Computed values

Sn2PtS4Se2 [C2/m] by PET-MAD-S 1.6+D3(BJ) (machine-learned potential) => E_f -0.55 eV atom⁻¹
trigonal KHf2N3 [P-3m1] by r²SCAN (remark: without LO-TO splitting) => top zone-centre optical mode 650 cm-1
monoclinic Sr2La2O2S3 [C2/m] by GGA-PBEsol => incompressibility 57 GPa
orthorhombic W2TaSi6 [Fmmm] by HSE06 => computed bandgap 0.00 eV
tetragonal Y2ScInN4 [P4mm] by r²SCAN => E_f -1.51 eV atom⁻¹
CaZnGa2Al [I-4m2], +3% biaxial strain in the (001) plane, other dimensions held by BEEF-vdW => DOS within ~0.2 eV of E_F 0.260 states/eV per atom, E(ε) − E(0) 12.09 meV atom⁻¹, average in-plane stress (tensile positive) 3.241 GPa
rhombohedral ordered Sn0.4Si0.2Ge0.4 [R3m], at 6 GPa by HISS => DOS within ~0.2 eV of E_F 0.061 states/eV per atom
orthorhombic WMoRhCu [Pmmm], on the lattice of WMoRhPt by HSE06 (remark: without LO-TO splitting) => top zone-centre optical mode 211 cm-1